## amorphous La₄₀O₆₀, Ni_{La}, arithmetic mean over sites
DFT-HSE06 results
remark: this method missed its lab check; a learned potential made the glass
vertical level above valence band (charge -2 to -1): 2.07 eV
vertical level below conduction band (charge -2 to -1): 2.68 eV

## amorphous ZnO-In₂O₃-Ga₂O₃ (23.6 mol% In₂O₃ and 11.5 mol% Ga₂O₃, balance ZnO)
r²SCAN+rVV10 results
remark: a learned potential made the glass
density: 6.010 g/cm³
Young's modulus: 95.356 GPa
mean coordination of the cations: 4.673
mean bond length: 2.035 Å
formation energy: -1.708 eV/atom